Calculated properties

- K3Sb (P63/mmc): PBEsol computed min. direct gap 0.453 eV; vs lab value: band gap 1.1 eV (α)
- HgZnS2 (Cm), +1.6% biaxial strain in the (001) plane: HSE06@PBE computed min. direct gap 1.450 eV
- HfSi$_{2}$N$_{4}$ (Pm, No. 6): PBE0@PBE computed min. direct gap 4.527 eV
- orthorhombic perovskite CaTiO$_{3}$, uniaxially strained by -1% along [001]: AM05 computed min. direct gap 2.416 eV; vs lab value: unstrained CaTiO3 (orthorhombic perovskite, Pnma): smallest direct gap 3.5 eV (Gamma-Gamma, approximate)